First-principles data

Calculations on an isolated slab with 6 metal-atom layers built from bulk ferroelectric Pca21 Hf0.5Zr0.5O2 in the (001) orientation (polar c axis, alternate Hf and Zr layers, 1 × 2 in-plane cell, OH⁻/H⁺ passivation (2 of each, OH⁻ on the positive face, H⁺ on the negative face), 1 Ba-for-Hf substitution and 1 O vacancy per 53 Å² cell, dopants in the outermost cation plane at the negative face) with LDA on r2SCAN+rVV10 geometries (remark: the same calculation in r2SCAN+rVV10 missed its lab check; includes a rearrangement of a face with the dopants in the middle) yield a segregation energy of barium relative to its mid-film position, negative means favorable of -2.485 eV per Ba.